Calculations on yttrium substituting for indium in bixbyite In2O3 (Ia-3) (charge +1, spin 1/2, on the In site with 6 O at a mean 2.19 Å, about C2 symmetry, nucleus: In with 6 O at 2.12 to 2.23 Å, 4.96 Å from the atom with the most spin, mean of 2 alike) with HSE yield an indium-115 quadrupole coupling constant eQV_zz/h of -129 MHz, an asymmetry parameter η of 0.53, a spin-up minus spin-down electron count in the atom's Voronoi cell of 0.000 electrons, a local s-channel spin population (PAW-sphere projection) of -0.001 electrons and a d-projected spin magnetization within the atom's PAW sphere of 0.001 electrons.
With r2SCAN on HSE06 geometries, we obtain for interstitial oxygen in ZnGaInO4 (P2/m) (Ga and Zn ordered in rows, charge +1, spin 1/2, about Cs symmetry, nucleus: In with 6 O at 2.16 to 2.24 Å, 4.64 Å from the atom with the most spin) (remark: the state is in doubt) an indium-115 quadrupole coupling constant eQV_zz/h of 179 MHz and a spin-up minus spin-down electron count in the atom's Voronoi cell of -0.001 electrons.